interstitial B near the interface of amorphous Al2O3 on amorphous InGa3Zn2O8, 1.4 Å into the amorphous InGa3Zn2O8 from interface 2, bonded to 4 O at charge +3, bonded to 1 Ga + 2 O at charge +1 by DFT-HSE06 (remark: one site in one model; a metastable level; includes a wider rearrangement of the stack; the defect moves or rebonds away from this site; this method missed its lab check; includes rebonding) => vertical level above valence band of amorphous InGa3Zn2O8 (charge +2 to +1) 3.21 eV, relaxation energy after the vertical transition (charge +2 to +1) 1.80 eV, mass-weighted displacement ΔQ between the charge states (+2/+1) 11.7 amu^½ Å